{"compound": "Al2SbAs", "space_group": "P-4m2", "system": "I on Sb's site, an ordered alloy", "method": "hybrid DFT (HSE06)", "remark": "a further charge may be stable", "highest stable charge q [e]": 2, "lowest stable net charge [e]": 0.00}
{"compound": "amorphous In-Ga oxide (In:Ga = 2:1)", "system": "In atom (bonded to 7 O; 3.64 Å from the defect) at an O vacancy with one H 2.8 Å away (charge -1; as H on metal; the missing O was bonded to 2 In and 2 Ga; the metals nearest to the vacant site are In at 1.8 Å, Ga at 1.9 Å, In at 2.2 Å, Ga at 2.5 Å and Ga at 3.6 Å)", "method": "LAK on r2SCAN geometries", "remark": "such values missed their lab check, which had only other elements; a learned potential made the glass; metals trap two of the electrons, and in HSE06 such forms are almost never as stable as charge +1; includes a lasting rearrangement of the glass", "¹¹⁵In C_Q [MHz]": -231}
{"compound": "a-SiO2 with 4.1 surface OH sites per nm²", "system": "band of the Si-O stretch of OH bonded to Si (mixed with the motion of the slab's own bonds; Si-O stretch of O bonded to Mo and Si; the higher in wavenumber of 2 such; 4 modes per cell) at the reacting site after the step O-H* + O-MoOCl3* → (O)2MoOCl2* + HCl (earlier: MoOCl4 binds at O-H and loses Cl as HCl), cell covering 1.5 square nanometres", "method": "DFT (PBEsol)", "remark": "not checked against measurements; one small patch, and a learned potential made the glass; another conformer than in r2SCAN+rVV10; the product may have lower forms; rough, from few k-points", "in-plane infrared intensity Ix + Iy per cell [km/mol]": 740}
{"compound": "Rh(CH3O)2Cl + CH3OH → Rh(CH3O)3 + HCl (gas-phase protonolysis)", "method": "PW6B95-D3(BJ)//ωB97X-D3(BJ)", "remark": "the same calculation in ωB97M-V missed its lab check on activation energies; the saddle lies below the separated products", "ΔH‡(298 K) relative to separated reactants on the singlet surface [kJ mol⁻¹]": 49.2}
{"compound": "bilayer of GaSe-type In2SSe (S-In-In-Se from the bottom) in AbbA AccA stacking", "system": "site order: bottom to top, uppercase = anion", "method": "HSE06-D3(BJ) on r2SCAN+rVV10 geometries", "remark": "not checked against measurements", "electrostatic potential difference (vacuum above minus vacuum below) [mV]": 396.1}
{"compound": "In-Ga-Zn oxide (amorphous, 3:1:1 metal atomic ratio)", "system": "O atom (neighbours Ga at 1.80 Å (which has 4 O), In at 2.04 Å (5 O), In at 2.32 Å (6 O); 3.34 Å from the defect) at an O vacancy holding one H (charge -1; as H on metal; the missing O was bonded to 2 In and 2 Zn; nearest metals Zn at 1.7 Å, In at 2.2 Å, Zn at 2.3 Å, In at 2.6 Å and Zn at 3.7 Å)", "method": "LAK on r2SCAN geometries", "remark": "such values missed their lab check; a learned potential made the glass; it may ionize in a larger cell; metals trap two of the electrons, and in HSE06 such forms are almost never as stable as charge +1", "¹⁷O QCC (C_Q) [MHz]": -4.09, "electric-field-gradient (EFG) asymmetry η": 0.74}
{"compound": "rutile germanium oxide", "space_group": "P42/mnm", "system": "tungsten substituting for germanium, q = +1, S = 1/2, no electron-phonon scattering, defect density 1e20 cm⁻³, orientational average", "method": "r2SCAN + T-matrix and Boltzmann transport", "remark": "this method missed its lab check on dopants that give free carriers; the defect's scattering is probably a little low; leaves out scattering by the defect's spin or reorientation", "κL reduction at 300 K [%]": 25, "increase in inverse thermal conductivity at 300 K [m K/kW]": 6.1}
{"compound": "oxidation of the Si-Si bond in the silicon cluster model Si(OH)3-SiH2SiH3 by H2O2 in aqueous solution", "system": "with 3 extra water molecules treated explicitly, 1 mol L⁻¹ etchant, oxidation via a multistep mechanism", "method": "PBE0-D3(BJ)/SMD//B3LYP-D4", "remark": "this method missed its lab check", "Gibbs free energy of association of the separated reactants into the reactant complex at 25 °C [kJ mol⁻¹]": 15.0, "first transition-state free energy with respect to infinitely separated reactants (silicon–oxygen bond formation and hydrogen transfer, 25 °C) [kJ mol⁻¹]": 65.7, "Gibbs free energy change for forming the intermediate adduct from the separated reactants at 25 °C [kJ mol⁻¹]": 64.4, "ΔG(TS2) vs. separated reactants (Si–O formation, Si–Si and O–O scission, H transfer, 25 °C) [kJ mol⁻¹]": 87.5, "G(product complex) − G(separated reactants) at 25 °C [kJ mol⁻¹]": -505.3}
{"compound": "gas-phase ligand-exchange TS for RhF6 + Zn(C2H5)2 → Rh(C2H5)F5 + Zn(C2H5)F", "system": "quartet path, step 2 of 2", "method": "ωB97X-D3(BJ)", "Zn–F distance (bond formed in the reaction) [Å]": 1.78, "Mayer bond order of the Zn–F bond formed in the reaction": 0.81}
{"compound": "bilayer of PtSSe (S-Pt-Se from the bottom) on PtSe2 in AbC BaC stacking", "system": "stacking sequence read from the bottom up, capital letters denote anions, lattice-matched by strain", "method": "HSE06-D3(BJ) on r2SCAN+rVV10 geometries", "remark": "not checked against measurements; sensitive to the layer spacing, which this method didn't relax", "total energy relative to the AbC AcB stacking [meV per unit cell]": -16.37}
{"compound": "dissociation of adsorbed CNH into CN* and H* on Al-terminated ZrAl3(110) (D0₂₃ structure)", "method": "RPBE//rev-vdW-DF2", "remark": "not checked against measurements", "ΔE_rxn (species adsorbed separately) [eV]": -0.63}
{"compound": "4H-silicon carbide", "space_group": "P63mc", "system": "magnesium substituting for silicon complexed with phosphorus substituting for silicon, 4H polytype, charge 0, spin 1/2, on the quasi-cubic site of Si and the quasi-cubic site of Si, about C1 symmetry, nucleus: P with 4 C at 1.74 to 1.84 Å, part of the defect, 3.79 Å from the atom with the most spin", "method": "r2SCAN on HSE06 geometries", "spin density integrated over the atom's Voronoi cell [electrons]": 0.000}
{"compound": "(111) surface of germanium with every outermost atom terminated by a single fluorine atom", "system": "etch step H(g) → H (on the site's neighbour Ge), with the surface's Ge-Ge parted (the first reaction of H• near the Ge-Ge back bond of (*Ge)2GeF2; once the site has reacted with 1 F2), computational cell spanning 1.25 nm² in the surface plane", "method": "r2SCAN+rVV10", "remark": "an adsorbed atom starts beneath the surface", "ΔE_ZPE for forming the product from the separated reactants [eV]": 0.18}
{"compound": "(11-20) surface of α-AlF3", "system": "reaction Al* + 3 F* + 2 NH3(g) → Al vacancy + AlF3(NH3)2(g) at a top Al atom (originally bonded to 5 F), simulation cell with a 1.39 nm² cross-section parallel to the surface", "method": "ωB97M-V//r2SCAN+rVV10", "remark": "not checked against measurements", "overall reaction energy, normalised to the number of atoms removed [eV]": 1.34}
{"compound": "gas-phase dissociation GeMe2(iPr) → GeMe2 + iPr", "method": "CCSD(T)//ωB97X-D3(BJ)", "remark": "not checked against measurements; a structure keeps a stray imaginary mode", "bond dissociation energy (BDE) at 0 K [eV]": 1.83}
{"compound": "RC for the gas-phase protolysis Ti(CH3CH(CH3)O)4 + N2H4 → Ti(CH3CH(CH3)O)3(NH2NH) + CH3CH(CH3)OH", "system": "in the singlet electronic state", "method": "PBE0-D3(BJ)//ωB97X-D3(BJ)", "remark": "not checked against measurements", "H − H(separated reactants) at 298 K [kJ mol⁻¹]": -52.5}
{"compound": "bare Ir(111)", "system": "C atom (bonded to 3 H and B, and to Ir of the surface; one of 3 alike) of intact adsorbed BMe3, coverage 0.98 per nm²", "method": "r2SCAN ΔSCF on r2SCAN+rVV10 geometries", "remark": "not checked against measurements; at best metastable, as a reacted form is lower", "core-level C 1s binding-energy shift (relative to C bonded to 3 H and B in gaseous BMe3, after adding the adsorbate-free surface's work function) [eV]": -0.69, "initial-state part of the C 1s shift (relative to C bonded to 3 H and B in gaseous BMe3, after adding the adsorbate-free surface's work function) [eV]": 2.38, "final-state (screening) part of the C 1s shift (relative to C bonded to 3 H and B in gaseous BMe3, after adding the adsorbate-free surface's work function) [eV]": -3.07}
{"compound": "monoclinic gallia", "system": "chlorine substituting for oxygen complexed with zinc substituting for gallium, charge +1, spin 1/2, on the Ga site with 4 O at a mean 1.84 Å and the O site with 3 Ga at a mean 1.91 Å, about C1 symmetry, nucleus: Cl with 1 Zn at 2.31 Å and 2 Ga at 2.35 to 2.37 Å, part of the defect, 3.18 Å from the atom with the most spin", "method": "PBEsol on HSE06 geometries", "remark": "the isotropic part lacks core polarization; in a test radical the isotropic part was over 25% off the all-electron value", "isotropic part of the ³⁵Cl hyperfine interaction [MHz]": -0.22, "b(³⁵Cl) (with A∥ = a + 2b) [MHz]": 1.38}
{"compound": "fluorine-passivated Si0.5Ge0.5(100)-2×1 surface with a single F bonded to every dimer atom", "system": "etch step (*Si)GeF3 + *Ge-F → *Si + *Ge + GeF4(g) (GeF4 leaving, with a neighbour's F; once the site has reacted with 2 F2), at the Ge that starts bonded to F at 1.70, F at 1.76, F at 1.76, F at 2.27 and Si at 2.37 Å, whose 2.37 Å bond breaks, 1.22 nm² cell", "method": "HSE06-D3(BJ)//r2SCAN+rVV10", "remark": "r2SCAN+rVV10 missed its lab check on desorption; may include the relief of strain in an etched pit; one random arrangement of the alloy", "reaction energy for infinitely separated products [eV]": 1.52, "desorption energy E_des of the volatile product [eV]": 0.44}
{"compound": "borophosphosilicate glass with three B and two P to 14 Si (modelled as Si28B6P4O75)", "system": "reaction Si-O + CH3OH → Si-OCH3 + H-O of one molecule with one Si-O bond, at one 1.66 Å bond picked for a low transition state, with the attacked Si bonded to 4 O, and the leaving O to 1 P and 1 Si at an angle of 123° to the bond", "method": "rev-vdW-DF2 on r2SCAN+rVV10 geometries", "remark": "the same calculation in r2SCAN+rVV10 missed its lab check on reaction energies; the glass is a bond-switching model; other bonds change too; includes a lasting rearrangement of the glass", "product-state energy with the free molecule plus empty glass as the zero of energy (negative = more stable) [eV]": -0.51}
{"compound": "reaction Co(iPr-amd)2(g) + CH3CH(CH3)OH(g) → Co(s) + 2 HiPr-amd(g) + CH3C(CH3)O(g)", "system": "HiPr-amd: N,N'-diisopropylacetamidine, iPr-amd: N,N'-diisopropylacetamidinate", "method": "r2SCAN+rVV10//rev-vdW-DF2", "remark": "this method missed its lab check, putting depositions too far uphill", "electronic contribution to the reaction energy [eV]": -0.51, "free energy of reaction, ΔGr, at 200 °C and a partial pressure of 1 bar for each gas [eV]": -1.60, "free energy of reaction, ΔGr, at 300 °C and a partial pressure of 1 bar for each gas [eV]": -1.81, "free energy of reaction, ΔGr, at 400 °C and a partial pressure of 1 bar for each gas [eV]": -2.02}
{"compound": "tetragonal AlInP2", "space_group": "P-4m2", "system": "tin substituting for phosphorus", "method": "DD-RSH-CAM", "remark": "a charge may not be stable; this method missed its lab check", "transition level ε(+/2+) measured from the VBM [eV]": 0.06, "transition level ε(+/2+) measured down from the CBM [eV]": 2.32}
{"compound": "hexagonal ZrB2 (zirconium diboride)", "space_group": "P6/mmm", "system": "zinc substituting for boron", "method": "DFT (r2SCAN)", "remark": "not checked against measurements; may not be converged with the cell's size", "solution energy of Zn relative to bulk Zn and bulk B [eV]": 2.77}
{"compound": "Ag", "space_group": "Fm-3m", "system": "Be on Ag's site", "method": "optB86b-vdW on r2SCAN geometries", "remark": "not checked against measurements", "heat of solution of Be from bulk beryllium [eV]": 0.90}
{"compound": "SiH3CH3* → SiH2CH3* + H* on Co/Si-terminated CoSi(100) with 0.6 iPr-dad per nm²", "system": "1.56 nm² cell, iPr-dad: 1,4-diisopropyl-1,4-diazabutadiene", "method": "RPBE//rev-vdW-DF2", "remark": "an adsorbed state may be short-lived; it may split as it lands", "activation energy from the adsorbed reactant [eV]": 0.35}
{"compound": "wurtzite AlN", "space_group": "P63mc", "system": "Zn on Al's site next to a vacancy of N, net spin 0 μB at charge 0 and 1 μB at charge -1", "method": "DD-r2SCAN", "remark": "such barriers missed their lab check, and real ones can be far lower", "Marcus barrier for conduction-band electron capture by the 0 charge state [eV]": 0.03}
{"compound": "bare bixbyite In2O3(111)", "system": "O atom (bonded to Mo, and to In of the surface) of intact adsorbed MoO2Cl2, coverage 0.56 per nm²", "method": "r2SCAN ΔSCF on r2SCAN+rVV10 geometries", "remark": "its lab check passed, but had no case like this; at best metastable, as a reacted form is lower; less sure, as electrons probably drifted into a level that the hole pulls down", "O 1s core ionization energy (relative to the vacuum level of the surface with no adsorbate, calibrated using one experimental peak) [eV]": 536.44, "O 1s core-level shift with respect to the substrate line [eV]": 1.50, "screening component of the substrate-referenced oxygen 1s binding-energy shift [eV]": 0.09}
{"compound": "wurtzite gallium(III) nitride", "system": "tin substituting for gallium complexed with an interstitial fluorine atom, charge +1, spin 1/2, about C1 symmetry, nucleus: Ga with 4 N at 1.95 to 1.96 Å, 2.68 Å from the atom with the most spin", "method": "r2SCAN on HSE06 geometries", "remark": "the isotropic part lacks core polarization; in a test radical the isotropic part was over 25% off the all-electron value", "isotropic hyperfine parameter a(⁶⁹Ga) [MHz]": -28.4, "dipolar hyperfine coupling T(⁶⁹Ga) (A∥ = A_iso + 2T) [MHz]": 0.65}
{"compound": "aqueous cleavage of the Si-Si bond of Si(OH)3-SiH2CH3 (a cluster model of carbon-doped silicon) by water", "system": "+3 explicit H2O, pure H2O, associative", "method": "ωB97M-V/C-PCM//B3LYP-D4", "remark": "this method missed its lab check", "Gibbs free energy of association of the separated reactants into the reactant complex at 25 °C [kJ mol⁻¹]": 17.7, "ΔG‡(TS1) relative to separated reactants (Si–O formation + 3 H transfers, 25 °C) [kJ mol⁻¹]": 114.7, "Gibbs free energy change for forming the intermediate adduct from the separated reactants at 25 °C [kJ mol⁻¹]": 55.7, "Gibbs free energy change from the separate reactants to transition state 2 (Si–Si bond rupture with 4 H transfers) at 25 °C [kJ mol⁻¹]": 130.2, "G(product complex) − G(separated reactants) at 25 °C [kJ mol⁻¹]": -102.3}
{"compound": "In-Ga-Zn oxide (amorphous, 10:1:1 metal atomic ratio)", "system": "Zn atom (neighbours O at 1.94, 1.94, 1.96 and 2.17 Å; nearest metal In at 2.97 Å; 2.18 Å from the defect) at an O vacancy (charge +2; the missing O was bonded to 2 In and 2 Zn; nearest metals Zn at 2.2 Å, In at 2.3 Å, In at 2.5 Å, Zn at 2.5 Å and In at 3.4 Å)", "method": "LAK on r2SCAN geometries", "remark": "such values missed their lab check; a learned potential made the glass", "C_Q (e²qQ/h) of ⁶⁷Zn [MHz]": 33.3, "electric-field-gradient (EFG) asymmetry η": 0.53}
{"compound": "the reaction CH3OH* → CH3O* + H* on Ru(0001) precovered with 2.5 acac per nm²", "system": "1.59 nm² cell, acac: acetylacetonate", "method": "rev-vdW-DF2", "breaking O-H bond distance at the TS [Å]": 1.40, "magnitude of the imaginary frequency at the transition state in the rigid-slab approximation [cm⁻¹]": 1100, "net Bader charge of the adsorbate at the transition state [e]": -0.36, "ZPE correction to Ea,fwd [eV]": -0.25}
{"compound": "C on Si's site near the interface of nitrided SiO2 on the polar faces of 4H-SiC", "system": "3.2 Å into the 4H-SiC from interface 1, the Si face, (0001), of 4H-SiC against nitrided SiO2, at a site bonded to 4 C", "method": "hybrid DFT (HSE06)", "remark": "one site in one model; this method missed its lab check", "U_eff (q = 0) [eV]": 2.23}